At the r²SCAN level, Ca on Hf's site next to Si on Hf's site in monoclinic HfO2 (P21/c) (charge -2, atom: O with 1 Si at 1.62 Å, 1 Hf at 2.01 Å and 1 Ca at 2.30 Å, 1.6 Å from the defect) shows a ground-state partial charge on oxygen from Bader analysis of -1.49 e and a defect-induced change in the Bader charge on oxygen of -0.20 e.